First-principles data

YRu4B4 (I41/acd), 99Ru Mössbauer spectrum / r²SCAN / isomeric shift of ruthenium referred to Ru metal -0.22 mm/s / Ru Mössbauer quadrupole coupling constant e²qQ -0.43 mm/s / electric field gradient Vzz at Ru -5.60 ×10²¹ V/m² / EFG asymmetry (Ru) 0.90
Ca-La-Ru compound CaLa₈Ru₄ (No. 12) / r²SCAN / PDOS(EF) of calcium 3d orbitals per eV per atom of Ca 0.81 / PDOS(EF) of lanthanum 5d orbitals per eV per atom of La 0.69 / PDOS(EF) of lanthanum 4f orbitals per eV per atom of La 0.055 / PDOS(EF) of ruthenium 4d orbitals per eV per atom of Ru 0.25
Fr2Li3I5 (C2/m) / r²SCAN+rVV10 / electric field gradient Vzz at Fr 9.70 ×10²¹ V/m² / EFG asymmetry (Fr) 0.99
iron platinum antimonide (FePtSb₆) (No. 12) / r²SCAN+rVV10 / out-of-plane (⊥ ab) electron effective mass m* 0.21 m₀ / effective mass of electrons along the crystallographic b axis 0.30 m₀ / electron effective mass along the a axis 0.51 m₀
rubidium molybdenum chloride (RbMoCl₆) (No. 8) / r²SCAN+U+rVV10 / compression modulus 13 GPa
Zn-Al compound ZnAl₇ (No. 225) / r²SCAN / reflectance at 450 nm 89 % / reflectance at 550 nm 88 % / reflectance at 633 nm 85 % / reflectance at 650 nm 83 %
Pa₄CmO₁₀ (No. 166) / r²SCAN / ΔHf (incl. SOC) -3.867 eV per atom / N(EF) including spin-orbit coupling 0.61 per eV per atom
BaPt2In2 (I4/mmm) / r²SCAN / interband contribution to ε2 at 3 eV 7.7 / interband contribution to ε2 at 5 eV 5.6
sodium yttrium chromium sulfide (Na₄Y₃CrS₈) (No. 166) / r²SCAN / effective mass of electrons 1.20 m₀
C₁₆H₇CuN₉ (No. 2) / r²SCAN+rVV10 / opposite-spin valence band edge below the VBM 0.02 eV / CBM offset between the two spin channels 1.24 eV
La2Pd4AgGa3 (P-4m2) / r²SCAN / nearest-neighbour Pd–Ga distance 2.49 angstrom / nearest-neighbour Pd–Ag distance 2.68 angstrom / nearest-neighbour La–Pd distance 3.23 angstrom
yttrium silicide (Y₂Si) (No. 189) / r²SCAN / nearest-neighbour Y–Si distance 2.92 angstrom
Ti₆CN (No. 163) / r²SCAN / CIELAB lightness 77 / a* (CIELAB colour) 1 / color parameter b* 5 / chroma C* 5
iron niobium selenide (FeNb₃Se₁₀) (No. 6) / HSE / computed bandgap 0.0 eV
niobium ruthenium germanide (Nb₂Ru₅Ge) (No. 55) / r²SCAN / V/N 15 Å^3/atom
La₆Ge₂VS₁₄ (No. 143) / r²SCAN / hole effective mass along c 28 m₀